First-principles data

Within DFT-HSE06, Na2Lu2SO3 (C2) (remark: doubtful: the cell's symmetry or starting geometry may have kept it from a lower structure) is found to have a NaLuO₂–NaLuS₂ mixing energy (I41/amd endmembers as reference) of 166.3 meV/atom.
Within DFT-HSE06, stannite Cu2ZnGeS4 (I-42m) is found to have a calculated widest DOS gap near the Fermi level EF of 1.705 eV and a calculated energy gap between occupied and unoccupied states of 1.705 eV. When it is measured, the band gap is 2.25 eV (stannite, 300 K, direct).
Within DFT-PBEsol, Ni_{Cu} in NpCu₂Ge₂ (I4/mmm, no. 139) (1 in 10) is found to have a maximum atom-resolved spin moment of 3.541 μB.
Li_{Ni} in RuRh₂NiAl₄ (Amm2, no. 38) (1 in 4) was studied in DFT-PBEsol, where its mean density of states in a window of roughly ±0.4 eV centred on EF equals 0.333 states/eV per atom.